## ordered Hg0.5Cd0.5I2 in C2/m
HSE06+D3 results
formation energy: -0.49 eV per atom

## RhAsO in Pmn2_1
PBE results
formation energy: -0.77 eV per atom